First-principles data

## F5 Ga1 Sn1 [Immm]
DFT (r2SCAN) results
electron effective mass mn* (density of states): 1.0 m0
conduction band effective density of states Nc at room temperature: 2.6e+19 per cm³
E_CB2 − E_CB1: 1.73 eV
hole mass: 2.1 m0
DOS effective mass m*_DOS (holes): 5.0 m0
valence band effective density of states Nv at room temperature: 2.8e+20 per cm³

## Dy1 K3 O6 Tb2 [C2/m]
hybrid DFT (HSE06) results
remark: 4f levels left out
calculated direct band gap: 5.62 eV

## Br1 Fe1 O2 Sb1 [P2₁]
r2SCAN+U+rVV10 results
electric field gradient (EFG) Vzz at bromine nuclei: 12.0 ×10²¹ V/m²
quadrupole asymmetry parameter for bromine: 0.20
Br quadrupolar coupling constant CQ (absolute value): 89.8 MHz
highest Br NQR frequency: 45.2 MHz

## Na2 P2 Th1 [P3̄m1]
r2SCAN + SOC results
r2SCAN gap with SOC: 1.72 eV

## C2 Ca1 Cr1 Mn1 [I4̄m2]
DFT (r2SCAN) results
average spin moment ms per Cr site including the moments it induces: 1.46 μ_B
average spin moment ms per Mn site including the moments it induces: 2.33 μ_B

## ordered Zr₀.₂₅Ti₀.₇₅N [Cmmm]
DFT (r2SCAN) results
ħω_p: 7.09 eV
vF,rms: 6.93 ×10⁵ m/s
ρ0 × λ: 6.99 ×10⁻¹⁶ Ω m²
minimum unscreened plasma frequency: 7.01 eV
maximum Drude plasma frequency: 7.14 eV
product of bulk resistivity and mean free path (ρ0λ) along the optimal axis: 6.89 ×10⁻¹⁶ Ω m²

## Ge1 Hg3 O4 [P1]
r2SCAN+rVV10 results
mh* (8° from c*): 0.99 m0
mh* at 11° from [110]: 1.2 m0
mh* at 12° from [11̄0]: 4.3 m0

## Au1 Co1 Zr2 [P4/mmm]
DFT (r2SCAN) results
g(EF): 0.81 per eV per atom